DFT results

With DFT-r2SCAN, we obtain for NbNiZn2 in P4/mmm a worst-axis ρ0λ of 12.3 ×10⁻¹⁶ Ω m² and a degree of spin polarization of the current of 12 %. Calculations on Sr2PdZn3Ge4 in P-4m2 with DFT-r2SCAN yield an electronic density of states at the Fermi level N(EF) of 0.32 per eV per atom.